DFT results

With r2SCAN+rVV10, we obtain for 0.8 O per nm² adsorbed on Ge(100)-(2×1) with both atoms of every dimer singly capped by Cl (in-plane supercell area: 1.28 nm2) (remark: a rebuilt layer, which a real surface needn't reach; from a provisional projection) a mean O-Ge ICOHP for added O bonded to 2 Ge of -7.27 eV and a mean ICOBI per O–Ge bond, added O with 2 Ge neighbors of 0.79.